Calculated properties

According to r2SCAN meta-GGA, rhombohedral Hf2Zr7InC8Sb (space group R3m) has a formation energy of -0.92 eV per atom. At the r²SCAN+U+rVV10 level, rhombohedral BiTi(PO4)3 (space group R-3) shows a formation energy of -2.29 eV per atom. According to r2SCAN meta-GGA, K2Ti3O6 (space group P21/m) has a formation energy of -2.84 eV per atom. According to HSE06 hybrid DFT, monoclinic manganese(II) metasilicate (space group C2/c) has a formation energy of -2.56 eV per atom. Experimentally, MnSiO3 (P-1) has a formation enthalpy of -1320.5 kJ/mol (298 K). According to r²SCAN+rVV10, BaLa3SbTe3 (space group P4/mmm) has a formation energy of -1.81 eV per atom. At the r2SCAN meta-GGA level, monoclinic La-Fe-Ir compound La4FeIr5 (space group C2/m) shows a formation energy of -0.67 eV per atom. At the r²SCAN+rVV10 level, cubic Be4N2S (space group Fd-3m) shows a formation energy of -1.18 eV per atom. According to r2SCAN meta-GGA, Pd9Au2Hg2InSb2 (space group Amm2) has a formation energy of -0.34 eV per atom. According to r2SCAN meta-GGA, orthorhombic Ba2ZnSF4 (space group Amm2) has a formation energy of -3.26 eV per atom. At the r2SCAN meta-GGA level, orthorhombic Lu-Cu compound LuCu (space group Cmcm) shows a formation energy of -0.26 eV per atom. At the r²SCAN+rVV10 level, triclinic MgAl6TcSi16O40(O2)4 (space group P1) shows a formation energy of -2.79 eV per atom. At the HSEsol level, tetragonal Cu16Hg8Si7PoTe32 (space group P-42m) shows a formation energy of -0.20 eV per atom. According to r²SCAN+rVV10, triclinic TcAs23Te24Se23Br (space group P1) has a formation energy of -0.04 eV per atom. At the r²SCAN+U level, hexagonal copper beryllium cobalt oxide (CuBe3CoO5) (space group P6_3mc) shows a formation energy of -2.24 eV per atom. According to r2SCAN meta-GGA, triclinic Sr4Sm4Ga3AlO16 (space group P-1) has a formation energy of -3.09 eV per atom. At the r2SCAN meta-GGA level, monoclinic molybdenum gallium silicide (Mo4GaSi7) (space group Pm) shows a formation energy of -0.40 eV per atom. At the r²SCAN+rVV10 level, monoclinic MgSi30As34 (space group C2/m) shows a formation energy of -0.09 eV per atom. According to HSE06+D3, hexagonal tungsten(IV) sulfide (space group P6_3/mmc) has a formation energy of -0.91 eV per atom. In the lab, it shows a formation enthalpy of -62 kcal/mol (298 K). At the DFT-LDA level, rock-salt TaC (space group Fm-3m) shows a formation energy of -0.69 eV per atom. Measurements on it find a formation enthalpy of -35 kcal/mol (298 K). According to r2SCAN meta-GGA, Li6WN4 (space group P42/nmc) has a formation energy of -0.91 eV per atom. At the HSEsol level, monoclinic Sr2SnSiN4 (space group P2_1) shows a formation energy of -0.85 eV per atom. At the r2SCAN meta-GGA level, orthorhombic Cu-Zn-Al compound Cu4ZnAl (space group Pmmn) shows a formation energy of -0.17 eV per atom. At the r2SCAN meta-GGA level, tetragonal Th-Pd-Ga compound ThPd5Ga2 (space group I4/mmm) shows a formation energy of -0.78 eV per atom. According to r²SCAN+rVV10, SnGe9 (space group P21) has a formation energy of 0.03 eV per atom. At the r²SCAN+rVV10 level, K4IrAgSn9 (space group Fmm2) shows a formation energy of -0.21 eV per atom. At the GGA-PBEsol level, hexagonal rhenium technetium carbide (Re4TcC3) (space group P-6m2) shows a formation energy of -0.09 eV per atom. At the r²SCAN+U level, rhombohedral strontium iron oxide (Sr3Fe2O6) (space group R-3c) shows a formation energy of -2.49 eV per atom. In the lab, Sr3Fe2O6 (I4/mmm) shows a formation enthalpy of -684.6 kcal/mol (298 K). According to r2SCAN meta-GGA, orthorhombic chromium zirconium oxide (Cr2ZrO8) (space group Pmn2_1) has a formation energy of -2.27 eV per atom. At the r2SCAN meta-GGA level, orthorhombic Sc-Ag-Zn compound Sc3Ag2Zn2 (space group Immm) shows a formation energy of -0.26 eV per atom. According to r²SCAN+U, monoclinic CaNiP2O7 (space group P2_1/c) has a formation energy of -2.60 eV per atom. According to r²SCAN+rVV10, tetragonal zirconium niobium telluride (Zr2NbTe2) (space group I4/mmm) (spin polarization neglected) has a formation energy of -0.76 eV per atom. According to r²SCAN+rVV10, triclinic chromium tantalum rhenium oxide (CrTa2Re2O15) (space group P-1) has a formation energy of -2.15 eV per atom.